DFT results

Formula & Space group & Theory & Result \\
\hline
SrAgGa6 & P4/mmm & r2SCAN & interband ε$_2$ at 0.5 eV 71; interband ε$_2$ at 0.75 eV 40; interband ε$_2$ at 1 eV 32; interband ε$_2$ at 1.25 eV 30; interband ε$_2$ at 1.5 eV 23; interband ε$_2$ at 2 eV 21 \\
Ti$_2$Ni$_4$GaAl & #164 & r2SCAN & interband ε$_2$ at 0.5 eV 17; interband ε$_2$ at 0.75 eV 20; interband ε$_2$ at 1 eV 32; interband ε$_2$ at 1.25 eV 17; interband ε$_2$ at 1.5 eV 15; interband ε$_2$ at 2 eV 29 \\
ZrAlGe & #63 & r2SCAN & interband ε$_2$ at 3 eV 20; interband ε$_2$ at 5 eV 13 \\
Ti$_3$Ni$_2$RhGa$_3$ & #189 & r2SCAN & interband ε$_2$ at 3 eV 18; interband ε$_2$ at 5 eV 8.6 \\
Ti$_3$Ni$_3$GeSi$_2$ & #189 & r2SCAN & interband ε$_2$ at 0.5 eV 39; interband ε$_2$ at 0.75 eV 32; interband ε$_2$ at 1 eV 32; interband ε$_2$ at 1.25 eV 31; interband ε$_2$ at 1.5 eV 26; interband ε$_2$ at 2 eV 20 \\
Y$_4$SiS$_3$ & #139 & r2SCAN & interband ε$_2$ at 0.5 eV 18; interband ε$_2$ at 0.75 eV 9.3; interband ε$_2$ at 1 eV 4.9; interband ε$_2$ at 1.25 eV 2.8; interband ε$_2$ at 1.5 eV 3.6; interband ε$_2$ at 2 eV 5.7 \\
HfZrCTe & #187 & r2SCAN & interband ε$_2$ at 0.5 eV 41; interband ε$_2$ at 0.75 eV 36; interband ε$_2$ at 1 eV 29; interband ε$_2$ at 1.25 eV 26; interband ε$_2$ at 1.5 eV 21; interband ε$_2$ at 2 eV 13 \\
TiNiH$_3$ & #63 & r2SCAN & interband ε$_2$ at 3 eV 8.5; interband ε$_2$ at 5 eV 5.7 \\